crystal; symmetry; method; result
orthorhombic Fe3C; Pnma; LDA; "density of states within about 0.4 eV of the Fermi level 0.836 states/eV per atom; spin polarisation near the Fermi level -15.26 %; largest spin moment on one atom 1.966 μB"
orthorhombic PtMo3Te8; Pmm2; r2SCAN+SOC; density of states within about 0.4 eV of the Fermi level 0.372 states/eV per atom